First-principles data

Ti on La's site in hexagonal La2O3 (space group P-3m1) (charge 0, spin 1/2, about Cs symmetry, nucleus: La with 7 O at 2.34 to 2.77 Å, 3.44 Å from the atom with the most spin) was studied in DD-PBE0 on HSE06 geometries (remark: hardly checked against measurements for such a metal; the isotropic part lacks core polarization), where its ¹³⁹La isotropic hyperfine coupling constant equals 29.1 MHz and its ¹³⁹La dipolar hyperfine term A_dip (A∥ = A_iso + 2A_dip) equals -0.67 MHz.